DFT results

crystal; symmetry; system; method; remark; result
Ga6SbIO14F2; C2/m; -; optB86b-vdW; -; formation enthalpy -1.67 eV/atom
tricalcium divanadate (Ca3V2O8); #70; (111) surface plane; r2SCAN; perhaps lowered by a distortion; γ_surf 0.99 J/m²
InAl2N3; #186; -; r²SCAN+rVV10; -; volume 12.0 Å^3/atom
SnTaO4; #15; -; G0W0 with spin-orbit coupling; -; theoretical bandgap 3.96 eV
SrSmInSeS3; #62; -; the study of doping limits (r²SCAN+rVV10, against HSE06's band edges); -; "p-type doping limit relative to the valence band maximum 1.13 eV; CBM energy minus n-type Fermi-level pinning energy 0.69 eV; lesser of the p-type doping limit above EV and the n-type doping limit below EC 0.69 eV"
BaLa3Sc2Mg2Ge4H3; #129; -; r2SCAN; -; net spin moment 0.00 μB per atom
CeMo6Se6S2; #148; (11-20) surface plane; RPBE; relaxed again to a volume 9% larger than its try's; CO adsorption energy using the revised PBE functional of Hammer, Hansen and Nørskov -1.04 eV
As7Cl3; #147; -; r²SCAN+rVV10; -; compression modulus 20 GPa